Calculations on single-layer MoS₂ after addition of 1 C and 1 H and removal of 3 S (structure 858823) with r²SCAN yield an energy relative to the starting structure of 0.14 eV.